Computed values

According to PBEsol, a neutral phosphorus interstitial (P_{i}) in trigonal In3P2Sb (P3m1) (under +2% of biaxial strain in the (0001) plane ({111} on the underlying cubic axes), 24-atom cell, from the pure elements) (remark: doubtful) has a formation enthalpy of 1.83 eV.
At the LDA level, a neutral Mg-on-Cd antisite in Mg2CdZnO4 (R-3m) (32-atom cell, from the pure elements) (remark: doubtful: it includes the strain energy of another functional's geometry) shows a formation enthalpy of -3.12 eV.
At the MACE-MPA-0 (machine-learned potential) level, a neutral magnesium interstitial (Mg_{i}) in hexagonal Mg14AgSb (P-6m2) (32-atom cell, from the pure elements) shows a formation enthalpy of 1.33 eV.
According to PBE, a neutral vacancy on the hafnium sublattice (V_{Hf}) in a sheet of HfSSe (36-atom cell, from the pure elements) has a formation enthalpy of 7.64 eV.
At the optB86b-vdW level, a neutral vacancy on the aluminum sublattice (V_{Al}) (site 5 of 6) in monoclinic Al6PAs2Sb3 (Pm) (48-atom cell, from the pure elements) (remark: doubtful: it includes the strain energy of another functional's geometry) shows a formation enthalpy of 1.61 eV.
According to PBE, a neutral vacancy on the titanium sublattice (V_{Ti}) in monoclinic Ti2SiGe (C2/m) (32-atom cell, from the pure elements) has a formation enthalpy of 1.77 eV.
At the PBEsol level, a neutral vacancy on the tellurium sublattice (V_{Te}) (next to 3 Mn and 1 Zn) in rhombohedral MnZnTe2 (R3m) (28-atom cell, from the pure elements) (remark: not the ground state) shows a formation enthalpy of 3.13 eV.
At the SevenNet-0 (machine-learned potential) level, a neutral vacancy on the iridium sublattice (V_{Ir}) in orthorhombic TiIrO4 (Cmmm) (24-atom cell, from the pure elements) shows a formation enthalpy of 3.02 eV.